Si(100)-(2×1) with every dimer capped by one OH and one H, the OH groups aligned on one side of the row, F atom (in C2HF3O2; bonded to C; one of 3 alike) of reacted CF3COOH (inserted into a surface Si-Si bond), adsorbate coverage of 0.85 per nm² | r2SCAN ΔSCF on r2SCAN+rVV10 geometries (remark: other products may be lower) | binding energy E_b of the fluorine 1s level with respect to the vacuum level of the surface without adsorbates (calibrated to one measured line) 692.59 eV